Computed values

Task: estimate the DFT-r2SCAN result for Ti3NbN4 (P4/mmm) (+2.4% [110] uniaxial strain).
Answer: volume 10.1 Å³/atom

Q: What does GW (G0W0@PBEsol) give for cubic GeTe (remark: doubtful: the gap is so narrow that the bands may be crossed or inverted)?
A: The calculated smallest direct gap is 0.120 eV.

Task: estimate the PET-MAD-S 1.6+D3(BJ) (machine-learned potential) result for B7P3Sb4 (R3m).
Answer: energy of formation 0.10 eV/atom

Task: estimate the DFT-PBEsol result for IrAgCuAl9 (P4mm) (+0.75% (001) biaxial strain).
Answer: lattice constant a 3.961 Å, lattice constant c 11.68 Å, density 5.496 g/cm³, mean distance to the nearest neighbour 2.738 Å, shortest distance from Ag to its first shell of neighbours 2.801 Å and longest distance from Ag to its first shell of neighbours 2.891 Å